{"formula": "4H-SiC", "sg": "P63mc", "case": "Ti on Si's site next to interstitial H, on the quasi-cubic site of Si, net spin 0 μB at charge +1 and 1 μB at charge 0", "xc": "DD-r2SCAN + one-dimensional multiphonon theory with HSE06 coupling", "remark": "one charge is never the lowest (negative U); one vibration describes it poorly; from an extrapolated curve; other routes probably dominate; such values missed their lab check badly, and real capture can be far faster", "direct multiphonon electron capture cross-section at 300 K, charge state +1 [cm²]": 2.3e-16}